Calculated properties

Q: What does r2SCAN give for a neutral N vacancy (V(N)) in ZnAl2SnN4 (space group I-42m, No. 121)?
A: The vacancy-induced change in total magnetic moment is 0.00 Bohr magnetons.

Q: What does HSE06+D3 give for a neutral Se vacancy (V(Se)) in InSiSe3 (space group R-3, No. 148)?
A: The vacancy-induced change in total magnetic moment is 0.00 Bohr magnetons.